[r²SCAN + a Boltzmann size-effect model] Heusler LiAg2In (space group Fm-3m), averaged over orientations, single crystal with fully diffuse surfaces (remark: not checked against measurements; its bulk resistivity comes from a calculation that missed its lab check): resistivity of a 5 nm wide square wire at 295 K = 25.7 μΩ·cm, resistivity of a 10 nm wide square wire at 295 K = 16.5 μΩ·cm, resistivity of a 20 nm wide square wire at 295 K = 11.7 μΩ·cm, resistivity of a 50 nm wide square wire at 295 K = 8.98 μΩ·cm
[r²SCAN + a Boltzmann size-effect model] Al2Pd (space group Fm-3m, cubic), (111) surface orientation, in-plane transport direction orthogonal to [10-1], no grain boundaries, purely diffuse surface scattering (remark: not checked against measurements; its bulk resistivity comes from a calculation that missed its lab check): resistivity of a 5 nm wide square wire at 295 K = 21.2 μΩ·cm, resistivity of a 10 nm wide square wire at 295 K = 13.6 μΩ·cm, resistivity of a 20 nm wide square wire at 295 K = 9.78 μΩ·cm
[RPBE + a Boltzmann size-effect model] CuNi2Ti (space group Pmmn, orthorhombic), averaged over crystallographic orientations, no grain boundaries, Fuchs-Sondheimer p = 0, b > a (remark: not checked against measurements; its bulk resistivity comes from a calculation that missed its lab check): resistivity of a 5 nm wide square wire at 295 K = 47.1 μΩ·cm, resistivity of a 10 nm wide square wire at 295 K = 32.5 μΩ·cm, resistivity of a 20 nm wide square wire at 295 K = 25.1 μΩ·cm, resistivity of a 50 nm wide square wire at 295 K = 20.8 μΩ·cm
[r²SCAN + a Boltzmann size-effect model] CsCl-type ReTi, monocrystalline with (111) top facet, current flow along [10-1], zero surface specularity (remark: not checked against measurements; its bulk resistivity comes from a calculation that missed its lab check): resistivity of a 5 nm wide square wire at 295 K = 19.3 μΩ·cm, resistivity of a 10 nm wide square wire at 295 K = 12.9 μΩ·cm, resistivity of a 20 nm wide square wire at 295 K = 9.61 μΩ·cm
[r²SCAN + a Boltzmann size-effect model] β-WB, (011) surface orientation, in-plane transport direction orthogonal to [100], no grain boundaries, purely diffuse surface scattering (remark: not checked against measurements; its bulk resistivity comes from a calculation that missed its lab check): resistivity of a 5 nm wide square wire at 295 K = 24.8 μΩ·cm, resistivity of a 10 nm wide square wire at 295 K = 18.4 μΩ·cm, resistivity of a 20 nm wide square wire at 295 K = 15.2 μΩ·cm
[r²SCAN + a Boltzmann size-effect model] Hf2Si (space group I4/mcm, tetragonal), monocrystalline with (001) top facet, current flow along [100], zero surface specularity (remark: not checked against measurements; its bulk resistivity comes from a calculation that missed its lab check): resistivity of a 5 nm wide square wire at 295 K = 101 μΩ·cm, resistivity of a 10 nm wide square wire at 295 K = 67.4 μΩ·cm, resistivity of a 20 nm wide square wire at 295 K = 50.0 μΩ·cm
[r²SCAN + a Boltzmann size-effect model] Ni2CaSi2 (space group I4/mmm, tetragonal), monocrystalline with (110) top facet, current flow along [1-11], zero surface specularity (remark: not checked against measurements; its bulk resistivity comes from a calculation that missed its lab check): resistivity of a 5 nm wide square wire at 295 K = 32.2 μΩ·cm, resistivity of a 10 nm wide square wire at 295 K = 22.0 μΩ·cm, resistivity of a 20 nm wide square wire at 295 K = 16.9 μΩ·cm
[r²SCAN + a Boltzmann size-effect model] YPd (space group Cmcm), (011) top surface, current along [100], single crystal with fully diffuse surfaces (remark: not checked against measurements; its bulk resistivity comes from a calculation that missed its lab check): resistivity of a 5 nm wide square wire at 295 K = 29.5 μΩ·cm, resistivity of a 10 nm wide square wire at 295 K = 22.3 μΩ·cm, resistivity of a 20 nm wide square wire at 295 K = 18.6 μΩ·cm
[r²SCAN + a Boltzmann size-effect model] PdLi (space group P-6m2, hexagonal), (11-20) surface orientation, in-plane transport direction orthogonal to [0001], no grain boundaries, purely diffuse surface scattering (remark: not checked against measurements; its bulk resistivity comes from a calculation that missed its lab check): resistivity of a 5 nm wide square wire at 295 K = 19.2 μΩ·cm, resistivity of a 10 nm wide square wire at 295 K = 10.6 μΩ·cm, resistivity of a 20 nm wide square wire at 295 K = 6.27 μΩ·cm
[r²SCAN + a Boltzmann size-effect model] Be2Ta3 (space group P4/mbm, tetragonal), (111) surface orientation, in-plane transport direction orthogonal to [10-1], no grain boundaries, purely diffuse surface scattering (remark: not checked against measurements; its bulk resistivity comes from a calculation that missed its lab check; the phonons aren't converged): resistivity of a 5 nm wide square wire at 295 K = 60.3 μΩ·cm, resistivity of a 10 nm wide square wire at 295 K = 47.5 μΩ·cm, resistivity of a 20 nm wide square wire at 295 K = 41.5 μΩ·cm
[r²SCAN + a Boltzmann size-effect model] Heusler AlHfNi2, (111) surface orientation, in-plane transport direction orthogonal to [10-1], no grain boundaries, purely diffuse surface scattering (remark: not checked against measurements; its bulk resistivity comes from a calculation that missed its lab check): resistivity of a 5 nm wide square wire at 295 K = 59.8 μΩ·cm, resistivity of a 10 nm wide square wire at 295 K = 48.6 μΩ·cm, resistivity of a 20 nm wide square wire at 295 K = 43.3 μΩ·cm
[r²SCAN + a Boltzmann size-effect model] Pt2MgCa2 (space group Immm, orthorhombic), monocrystalline with (001) top facet, current flow along [100], zero surface specularity (remark: not checked against measurements; its bulk resistivity comes from a calculation that missed its lab check): resistivity of a 5 nm wide square wire at 295 K = 29.0 μΩ·cm, resistivity of a 10 nm wide square wire at 295 K = 18.5 μΩ·cm, resistivity of a 20 nm wide square wire at 295 K = 13.1 μΩ·cm
[r²SCAN + a Boltzmann size-effect model] hexagonal NbB2, monocrystalline with (0001) top facet, current flow along [11-20], zero surface specularity (remark: not checked against measurements; its bulk resistivity comes from a calculation that missed its lab check): resistivity of a 5 nm wide square wire at 295 K = 21.8 μΩ·cm, resistivity of a 10 nm wide square wire at 295 K = 15.7 μΩ·cm, resistivity of a 20 nm wide square wire at 295 K = 12.6 μΩ·cm
[r²SCAN + a Boltzmann size-effect model] V3B2 (space group P4/mbm, tetragonal), (110) surface orientation, in-plane transport direction orthogonal to [001], no grain boundaries, purely diffuse surface scattering (remark: not checked against measurements; its bulk resistivity comes from a calculation that missed its lab check): resistivity of a 5 nm wide square wire at 295 K = 52.3 μΩ·cm, resistivity of a 10 nm wide square wire at 295 K = 31.9 μΩ·cm, resistivity of a 20 nm wide square wire at 295 K = 21.5 μΩ·cm
[r²SCAN + a Boltzmann size-effect model] Os2LaSi2 (space group I4/mmm, tetragonal), (111) surface orientation, in-plane transport direction orthogonal to [1-10], no grain boundaries, purely diffuse surface scattering (remark: not checked against measurements; its bulk resistivity comes from a calculation that missed its lab check): resistivity of a 5 nm wide square wire at 295 K = 30.5 μΩ·cm, resistivity of a 10 nm wide square wire at 295 K = 21.2 μΩ·cm, resistivity of a 20 nm wide square wire at 295 K = 16.6 μΩ·cm
[r²SCAN + a Boltzmann size-effect model] AlAg2Li (space group Fm-3m, cubic), monocrystalline with (110) top facet, current flow along [1-10], zero surface specularity (remark: not checked against measurements; its bulk resistivity comes from a calculation that missed its lab check): resistivity of a 5 nm wide square wire at 295 K = 23.2 μΩ·cm, resistivity of a 10 nm wide square wire at 295 K = 13.8 μΩ·cm, resistivity of a 20 nm wide square wire at 295 K = 9.09 μΩ·cm
[PBEsol + a Boltzmann size-effect model] hexagonal NiSb, orientation-averaged, single crystal, diffuse surface scattering (p = 0) (remark: not checked against measurements; its bulk resistivity comes from a calculation that missed its lab check): resistivity of a 5 nm wide square wire at 295 K = 28.0 μΩ·cm, resistivity of a 10 nm wide square wire at 295 K = 18.3 μΩ·cm, resistivity of a 20 nm wide square wire at 295 K = 13.3 μΩ·cm, resistivity of a 50 nm wide square wire at 295 K = 10.4 μΩ·cm
[r²SCAN + a Boltzmann size-effect model] NiAs-type NiBi (space group P63/mmc), (10-11) top surface, current in that plane and perpendicular to [-12-10], single crystal with fully diffuse surfaces (remark: not checked against measurements; its bulk resistivity comes from a calculation that missed its lab check): resistivity of a 5 nm wide square wire at 295 K = 33.4 μΩ·cm, resistivity of a 10 nm wide square wire at 295 K = 22.1 μΩ·cm, resistivity of a 20 nm wide square wire at 295 K = 16.4 μΩ·cm
[r²SCAN + a Boltzmann size-effect model] S-MgCuAl2, monocrystalline with (010) top facet, current flow along [100], zero surface specularity (remark: not checked against measurements; its bulk resistivity comes from a calculation that missed its lab check): resistivity of a 5 nm wide square wire at 295 K = 27.6 μΩ·cm, resistivity of a 10 nm wide square wire at 295 K = 16.5 μΩ·cm, resistivity of a 20 nm wide square wire at 295 K = 10.9 μΩ·cm
[r²SCAN + a Boltzmann size-effect model] Ni3Sn (space group Pmmn), (101) top surface, current along [010], single crystal with fully diffuse surfaces, with the a axis shorter than b (remark: not checked against measurements; its bulk resistivity comes from a calculation that missed its lab check): resistivity of a 5 nm wide square wire at 295 K = 40.8 μΩ·cm, resistivity of a 10 nm wide square wire at 295 K = 25.0 μΩ·cm, resistivity of a 20 nm wide square wire at 295 K = 17.0 μΩ·cm
[r²SCAN + a Boltzmann size-effect model] CrB-type MoB, monocrystalline with (111) top facet, current flow along [10-1], zero surface specularity (remark: not checked against measurements; its bulk resistivity comes from a calculation that missed its lab check): resistivity of a 5 nm wide square wire at 295 K = 27.0 μΩ·cm, resistivity of a 10 nm wide square wire at 295 K = 19.9 μΩ·cm, resistivity of a 20 nm wide square wire at 295 K = 16.4 μΩ·cm
[r²SCAN + a Boltzmann size-effect model] D022 VAl3, (101)-oriented D0_22 single crystal, current direction [010], completely diffuse boundary scattering at the surfaces (remark: not checked against measurements; its bulk resistivity comes from a calculation that missed its lab check): resistivity of a 5 nm wide square wire at 295 K = 293 μΩ·cm, resistivity of a 10 nm wide square wire at 295 K = 173 μΩ·cm, resistivity of a 20 nm wide square wire at 295 K = 109 μΩ·cm
[r²SCAN + a Boltzmann size-effect model] Cu2As (space group P4/nmm), (110) top surface, current along [1-10], single crystal with fully diffuse surfaces (remark: not checked against measurements; its bulk resistivity comes from a calculation that missed its lab check): resistivity of a 5 nm wide square wire at 295 K = 29.2 μΩ·cm, resistivity of a 10 nm wide square wire at 295 K = 20.3 μΩ·cm, resistivity of a 20 nm wide square wire at 295 K = 16.0 μΩ·cm
[r²SCAN + a Boltzmann size-effect model] HfMo2 (space group Fd-3m), averaged over orientations, single crystal with fully diffuse surfaces (remark: not checked against measurements; its bulk resistivity comes from a calculation that missed its lab check): resistivity of a 5 nm wide square wire at 295 K = 35.7 μΩ·cm, resistivity of a 10 nm wide square wire at 295 K = 23.7 μΩ·cm, resistivity of a 20 nm wide square wire at 295 K = 17.6 μΩ·cm, resistivity of a 50 nm wide square wire at 295 K = 14.1 μΩ·cm
[PBEsol + a Boltzmann size-effect model] Rh2As (space group Fm-3m, cubic), orientation-averaged, single crystal, diffuse surface scattering (p = 0) (remark: not checked against measurements; its bulk resistivity comes from a calculation that missed its lab check): resistivity of a 5 nm wide square wire at 295 K = 23.8 μΩ·cm, resistivity of a 10 nm wide square wire at 295 K = 14.1 μΩ·cm, resistivity of a 20 nm wide square wire at 295 K = 9.14 μΩ·cm, resistivity of a 50 nm wide square wire at 295 K = 6.14 μΩ·cm
[r²SCAN + a Boltzmann size-effect model] Rh3LuB2 (space group P6/mmm, hexagonal), monocrystalline with (0001) top facet, current flow along [11-20], zero surface specularity (remark: not checked against measurements; its bulk resistivity comes from a calculation that missed its lab check): resistivity of a 5 nm wide square wire at 295 K = 174 μΩ·cm, resistivity of a 10 nm wide square wire at 295 K = 130 μΩ·cm, resistivity of a 20 nm wide square wire at 295 K = 108 μΩ·cm
[r²SCAN + a Boltzmann size-effect model] Ni3SrGe2 (space group P6_3/mmc, hexagonal), monocrystalline with (11-20) top facet, current flow along [1-100], zero surface specularity (remark: not checked against measurements; its bulk resistivity comes from a calculation that missed its lab check): resistivity of a 5 nm wide square wire at 295 K = 18.8 μΩ·cm, resistivity of a 10 nm wide square wire at 295 K = 13.7 μΩ·cm, resistivity of a 20 nm wide square wire at 295 K = 11.1 μΩ·cm
[r²SCAN + a Boltzmann size-effect model] Al4Ca (space group I4/mmm), (111) top surface, current in that plane and perpendicular to [1-10], single crystal with fully diffuse surfaces (remark: not checked against measurements; its bulk resistivity comes from a calculation that missed its lab check): resistivity of a 5 nm wide square wire at 295 K = 139 μΩ·cm, resistivity of a 10 nm wide square wire at 295 K = 91.8 μΩ·cm, resistivity of a 20 nm wide square wire at 295 K = 68.0 μΩ·cm
[r²SCAN + a Boltzmann size-effect model] D022 VNi3 (space group I4/mmm), (111) top surface, current along [1-10], single crystal with fully diffuse surfaces (remark: not checked against measurements; its bulk resistivity comes from a calculation that missed its lab check): resistivity of a 5 nm wide square wire at 295 K = 42.4 μΩ·cm, resistivity of a 10 nm wide square wire at 295 K = 27.8 μΩ·cm, resistivity of a 20 nm wide square wire at 295 K = 20.5 μΩ·cm
[RPBE + a Boltzmann size-effect model] B2 AgMg (space group Pm-3m, cubic), orientation-averaged, single crystal, diffuse surface scattering (p = 0) (remark: not checked against measurements; its bulk resistivity comes from a calculation that missed its lab check): resistivity of a 5 nm wide square wire at 295 K = 22.6 μΩ·cm, resistivity of a 10 nm wide square wire at 295 K = 13.3 μΩ·cm, resistivity of a 20 nm wide square wire at 295 K = 8.55 μΩ·cm, resistivity of a 50 nm wide square wire at 295 K = 5.68 μΩ·cm
[r²SCAN + a Boltzmann size-effect model] MgCu2 (space group Fd-3m), (110) top surface, current along [1-10], single crystal with fully diffuse surfaces (remark: not checked against measurements; its bulk resistivity comes from a calculation that missed its lab check): resistivity of a 5 nm wide square wire at 295 K = 16.1 μΩ·cm, resistivity of a 10 nm wide square wire at 295 K = 10.6 μΩ·cm, resistivity of a 20 nm wide square wire at 295 K = 7.71 μΩ·cm
[r²SCAN + a Boltzmann size-effect model] hexagonal close-packed Os, monocrystalline with (10-10) top facet, current flow along [-12-10], zero surface specularity (remark: not checked against measurements): resistivity of a 5 nm wide square wire at 295 K = 17.2 μΩ·cm, resistivity of a 10 nm wide square wire at 295 K = 13.0 μΩ·cm, resistivity of a 20 nm wide square wire at 295 K = 10.7 μΩ·cm